First-principles data

MoWS₂Se₂ [Pm] by optB86b-vdW => conduction-band effective mass 0.62 mₑ
MoWO₆ [Pmn2₁] by PBE => conduction-band effective mass 0.82 mₑ